According to DFT-r2SCAN, Se-decorated O vacancy near the interface of amorphous SiO$_{2}$ on amorphous InGaZnO$_{4}$ (1.3 Å into the a-InGaZnO$_{4}$ from interface 1) (remark: one site in one model; a metastable level in HSE06; the glass itself may hold the carrier; includes a wider rearrangement of the stack; an unsure charge correction; the same calculation in HSE06 missed its lab check) has a (+4/+3) charge transition level above the a-InGaZnO$_{4}$ VBM of 1.48 eV.

At the HISS level, C substituting for O, with H added, near the a-HfO$_{2}$/a-InGaZnO$_{4}$ interface (3.7 Å into the a-InGaZnO$_{4}$ from interface 2) (remark: one site in one model; one charge is only metastable; the passivant doesn't stay bonded at the defect; includes a wider rearrangement of the stack; its depth differs with its charge; the same calculation in HSE06 missed its lab check) shows a (+5/+4) charge transition level above the a-InGaZnO$_{4}$ VBM of 6.64 eV.

According to TASK, N-decorated O vacancy near the interface of amorphous Al$_{2}$O$_{3}$ on amorphous InGaZnO$_{4}$ (1.2 Å into the a-Al$_{2}$O$_{3}$ from interface 1) (remark: one site in one model; a metastable level in HSE06; includes a wider rearrangement of the stack; the same calculation in HSE06 missed its lab check) has a (+2/+1) charge transition level above the a-InGaZnO$_{4}$ VBM of 2.23 eV.